DFT results

Si(001) 2x1 (rest of the surface covered with H), reaction CH2CH(CH3)2* → H* + CH2C(CH3)2(g) (β-hydride elimination; the group's β H atom goes to the Si atom that bore the alkyl) at the two atoms of one dimer (Si-CH2CH(CH3)2 and Si-H), calculated in a cell of 2.36 square nanometers by r2SCAN+rVV10 (remark: not checked against measurements) -> activation energy 2.89 eV, ΔE‡_rev (adsorbed products → TS) 1.60 eV
alpha-cristobalite SiO2 (101) surface, single silanol coverage 4.9 /nm², reaction O-Hf(MeCp)2(OMe)* + H2S → O-Hf(MeCp)2(SH)* + MeOH (co-reactant's ligand exchange; following O-H* + Hf(MeCp)2Me(OMe) → O-Hf(MeCp)2(OMe)* + CH4; the grafted Hf is bonded to one O of the surface), cell cross-section 1.63 nm² parallel to the surface by RPBE//r2SCAN+rVV10 (remark: r2SCAN+rVV10 missed its lab check on barriers; a higher saddle may lie on the way) -> transition-state energy relative to the adsorbed state 1.14 eV, E_TS relative to separated reactants 1.19 eV, ΔE‡_rev (adsorbed products) 1.33 eV, E_a,overall incl. desorption (largest energy increase from any state to a later one) 1.19 eV